Calculated properties

crystal, symmetry, case, theory, result
Sc4SbTe3, Cmmm, -, a calculation of the electrons' pair interaction (RPA screening on LDA's bands), dimensionless screened Coulomb repulsion μ 0.29
ZnMnCl4, R-3m, -, "r²SCAN+DMFT at 600 K with no U on the anions, paramagnetic, at long wavelengths", long-wavelength index of refraction from dynamical mean-field theory 1.87
Cd2ZnTe3, Cc, -, TASK, computed energy difference ΔEg between the smallest direct and fundamental band gaps in TASK 0.00 eV
HgZn3O4, Pmn21, -, DFT (r2SCAN), highest principal lattice thermal conductivity (LTC) at 300 K from an r2SCAN phonon BTE calculation 5.41 W/mK
pseudowollastonite-type barium metagermanate, -, -, "Meep, on r²SCAN with the gap of HSE06", polarization extinction ratio (PER) of the wire grid at 193 nm 4.1 dB; transmission of the wire grid at 193 nm 76 %
Au3Al, Pmmn, -, DFT (r2SCAN), formation energy -0.21 eV/atom
Cr3Si-type triniobium aluminide (310), -, -, DFT (r2SCAN), surface energy σ 2.24 J/m²
TaBSe, R-3m, -, r²SCAN+rVV10, shear modulus 53 GPa; elastic modulus (E) 130 GPa
Rb2GeTeO6, R3, -, "a thermal average over PBEsol's bands (fitted to HSE06's, with spin-orbit coupling)", valence-band conductivity effective mass based on HSE06 bands 7.012 m₀
BaCuSiTe3, Pc, (100) surface, DFT (r2SCAN), surface energy σ 0.32 J/m²
K4BeP2, R-3m, -, r²SCAN+rVV10, highest principal lattice thermal conductivity (LTC) at 300 K from an r2SCAN phonon BTE calculation 1.74 W/mK
ThRh2In2, Cmc21, -, DFT (r2SCAN), V/N 21.2 Å^3/atom
KCuZrTe3, Pnma, -, DFT (r2SCAN), incompressibility 25 GPa
Cu2ZnGeTe2Se2, C2, "temperature: 300, mass of: Zn, mass: 112.4", "Boltzmann equation in r²SCAN+rVV10, with Zn's mass set to 112.4", "wave-like tunneling fraction of the lattice thermal conductivity at 300 K from the Boltzmann transport equation in r2SCAN with the mass of one element altered 1.32 %; four-phonon scattering fraction for heat-carrying modes at 300 K from the Boltzmann transport equation with r2SCAN and an altered atomic mass for one element 13.3 %; Λ50 at 300 K (phonon BTE, r2SCAN, mass of one element changed) 147.6 nm; a-axis lattice thermal conductivity κ_lat at 300 K with mass substitution on one element (r2SCAN, phonon BTE) 6.34 W/mK; κL along b at 300 K (r2SCAN, phonon BTE, modified mass for one element) 6.31 W/mK; c-axis lattice thermal conductivity at 300 K from the Boltzmann transport equation in r2SCAN with the atomic mass of one element altered 6.59 W/mK"
YRhSn, P-62m, -, "phonons alone in PBEsol, at 300 K", electronic mean free path ℓ at T = 300 K 4.8 nm
TiNb4Mo3 (010), Pmmm, -, DFT (r2SCAN), surface energy σ 2.53 J/m²